Simulation summary

1. MoO6Sr3 (space group R-3): r2SCAN+rVV10 modulus of rigidity (G) 31 GPa, elastic modulus (E) 85 GPa
2. Ag2Ca2Hg (space group P4/mbm): r2SCAN+rVV10 modulus of rigidity (G) 17 GPa, elastic modulus (E) 46 GPa
3. Ba5O2P2 (space group Ima2): DFT-r2SCAN modulus of rigidity (G) 17 GPa, elastic modulus (E) 46 GPa
4. B4YZr (space group Pmmm): DFT-r2SCAN modulus of rigidity (G) 194 GPa, elastic modulus (E) 440 GPa
5. B2Co2Pu (space group I4/mmm): DFT-r2SCAN modulus of rigidity (G) 95 GPa, elastic modulus (E) 233 GPa
6. Ge2PrRh2 (space group I4/mmm): DFT-r2SCAN modulus of rigidity (G) 72 GPa, elastic modulus (E) 182 GPa
7. AgSr (space group P6_3/mmc): r2SCAN+rVV10 modulus of rigidity (G) 10 GPa, elastic modulus (E) 26 GPa
8. Co7GeO48Sr16Te8 (space group P-1): r2SCAN+U modulus of rigidity (G) 59 GPa, elastic modulus (E) 154 GPa
9. ErSF (space group P4/nmm): r2SCAN+rVV10 modulus of rigidity (G) 70 GPa, elastic modulus (E) 176 GPa
10. Ca3MoO6 (space group R3): DFT-r2SCAN modulus of rigidity (G) 55 GPa, elastic modulus (E) 142 GPa
11. N3NbTh (space group Cmcm): DFT-r2SCAN modulus of rigidity (G) 69 GPa, elastic modulus (E) 183 GPa
12. Cs3F5Mg (space group P4/mmm): DFT-r2SCAN modulus of rigidity (G) 15 GPa, elastic modulus (E) 40 GPa
13. B4CY2 (space group Pbam): DFT-r2SCAN modulus of rigidity (G) 128 GPa, elastic modulus (E) 305 GPa
14. AlB2-type yttrium diboride (space group P6/mmm): DFT-r2SCAN modulus of rigidity (G) 158 GPa, elastic modulus (E) 360 GPa
15. AgCu4Sc (space group F-43m): DFT-r2SCAN modulus of rigidity (G) 52 GPa, elastic modulus (E) 137 GPa
16. AgCaZn (space group C2/m): DFT-r2SCAN modulus of rigidity (G) 17 GPa, elastic modulus (E) 47 GPa